DFT results

r²SCAN+rVV10 gives the reaction SnCl3* → SnCl2* + Cl* (decomposition of an adsorbed fragment; the group's Cl moves to a surface Si atom that is three or more bonds from its site, and its Sn atom bonds to a surface Si atom that is three or more bonds from its site) at neighbouring atoms of two dimers in one row (Si-SnCl3 and Si-Cl) on Si(001)-2×1, otherwise clean (2.36 nm² supercell) (remark: a state with two lone dangling bonds may have a lower, spin-polarized form; the surface rearranged as it relaxed) a change in the cell's outward dipole (with the products adsorbed, from the surface before the step) of -0.06 e Å.

r²SCAN+rVV10 predicts that the etch step (*O)SiF3 + HF(g) + iPrOH(g) → *OH + CH3(CH(CH3)(OH))(g) + SiF4(g) (HF breaking the last Si-O back bond, with iPrOH as the proton's relay; once the site has reacted with 2 HF) on amorphous SiO2 with a surface OH concentration of 4.1 × 10¹⁴ cm⁻² (Si site with initial Si-F bond lengths of 1.56, 1.57 and 1.57 Å and Si-O of 1.60 Å, cleavage of the 1.60 Å bond, 1.45 nm² surface cell) (remark: one patch of a glass that a learned potential made; one site of one small amorphous model; the surface is metastable, as it has a lower form) has a change in the cell's outward dipole (after the step, with any gaseous product gone, from the surface before the step) of 0.10 e Å.